Simulation summary

TeSe5 [C2] by r²SCAN+D3(BJ) => average distance from Te to its 2 nearest neighbors 2.596 Å, average distance from Se to its 2 nearest neighbors 2.434 Å
ordered CsGaTe₁.₅S₀.₅ [#1] by GGA-PBE => average distance from Te to its 2 nearest neighbors 2.663 Å
In₂Te₂S [#8] by GGA-PBE => average distance from Te to its 2 nearest neighbors 2.808 Å, average distance from S to its 2 nearest neighbors 2.579 Å
Te₁₁Se [#5] by PBE+D3(BJ) => average distance from Te to its 2 nearest neighbors 2.886 Å, average distance from Se to its 2 nearest neighbors 2.710 Å
Ge₂BiSb₃Te₄Se₄ [#8] by GGA-PBEsol => average distance from Te to its 2 nearest neighbors 2.839 Å, average distance from Se to its 2 nearest neighbors 2.796 Å
Ga4Te5S [P1] by GGA-PBE => average distance from Te to its 2 nearest neighbors 2.650 Å